K2Sr3Mn2(P2O7)3 (#4) | r2SCAN+U | electron occupation of the 3p subshell per potassium atom 6.0 | centre of gravity of the occupied K 3p states with respect to the top of the valence band -12.01 eV | electron occupation of the 3d subshell per manganese atom 5.2 | centre of gravity of the occupied Mn 3d states with respect to the top of the valence band -1.98 eV | electron occupation of the 3p subshell per phosphorus atom 1.1 | centre of gravity of the occupied P 3p states with respect to the top of the valence band -6.01 eV
Ca2Ni4ZnAs3 (#115) | r²SCAN | electron occupation of the 4p subshell per arsenic atom 4.2 | As 4p-band center vs. E_F (occupied states) -4.12 eV
C15H15F3N4O2 (#2) | r2SCAN+rVV10 | electron occupation of the 2p subshell per carbon atom 2.6 | centre of gravity of the occupied C 2p states with respect to the top of the valence band -5.60 eV | electron occupation of the 1s subshell per hydrogen atom 0.6 | centre of gravity of the occupied H 1s states with respect to the top of the valence band -6.80 eV | electron occupation of the 2p subshell per oxygen atom 4.7 | centre of gravity of the occupied O 2p states with respect to the top of the valence band -4.42 eV
C32H26CoF6N4O6 (#2) | r2SCAN+rVV10 | electron occupation of the 2p subshell per carbon atom 2.6 | centre of gravity of the occupied C 2p states with respect to the top of the valence band -6.09 eV | electron occupation of the 2p subshell per oxygen atom 4.8 | centre of gravity of the occupied O 2p states with respect to the top of the valence band -4.68 eV | electron occupation of the 2p subshell per fluorine atom 5.0 | centre of gravity of the occupied F 2p states with respect to the top of the valence band -7.34 eV
Li2PbSiSe3S (Cm) | r²SCAN | electron occupation of the 3p subshell per sulfur atom 4.8 | centre of gravity of the occupied S 3p states with respect to the top of the valence band -2.49 eV
MoOF (#156) | r2SCAN+U+rVV10 | electron occupation of the 4d subshell per molybdenum atom 4.0 | centre of gravity of the occupied Mo 4d states with respect to the top of the valence band -3.13 eV | electron occupation of the 2p subshell per oxygen atom 4.9 | centre of gravity of the occupied O 2p states with respect to the top of the valence band -3.78 eV | electron occupation of the 2p subshell per fluorine atom 5.6 | centre of gravity of the occupied F 2p states with respect to the top of the valence band -6.55 eV
Ca2YInO (P4/mmm) | r²SCAN | electron occupation of the 4d subshell per yttrium atom 1.9 | Y 4d-band center vs. E_F (occupied states) -2.36 eV | electron occupation of the 5s subshell per indium atom 1.4 | In 5s-band center vs. E_F (occupied states) -5.59 eV | electron occupation of the 5p subshell per indium atom 3.4 | In 5p-band center vs. E_F (occupied states) -1.45 eV
Sn2SiF8 (#12) | r2SCAN+rVV10 | electron occupation of the 2p subshell per fluorine atom 5.6 | centre of gravity of the occupied F 2p states with respect to the top of the valence band -4.09 eV
Ca2Cu4Ga3 (#64) | r²SCAN | electron occupation of the 3d subshell per copper atom 9.7 | Cu 3d-band center vs. E_F (occupied states) -3.31 eV | electron occupation of the 4s subshell per gallium atom 1.4 | Ga 4s-band center vs. E_F (occupied states) -6.41 eV | electron occupation of the 4p subshell per gallium atom 2.8 | Ga 4p-band center vs. E_F (occupied states) -2.78 eV
Ba4In6O13 (#45) | r²SCAN | electron occupation of the 2p subshell per oxygen atom 5.1 | centre of gravity of the occupied O 2p states with respect to the top of the valence band -2.37 eV
Ta5Ga2As (#69) | r²SCAN | electron occupation of the 4s subshell per arsenic atom 1.4 | As 4s-band center vs. E_F (occupied states) -12.72 eV | electron occupation of the 4p subshell per arsenic atom 3.5 | As 4p-band center vs. E_F (occupied states) -5.02 eV
RbInZrBr6 (P-31c) | r2SCAN+rVV10 | electron occupation of the 4p subshell per rubidium atom 6.0 | centre of gravity of the occupied Rb 4p states with respect to the top of the valence band -10.11 eV | electron occupation of the 5s subshell per indium atom 1.9 | centre of gravity of the occupied In 5s states with respect to the top of the valence band -2.04 eV | electron occupation of the 5p subshell per indium atom 0.8 | electron occupation of the 4d subshell per zirconium atom 2.5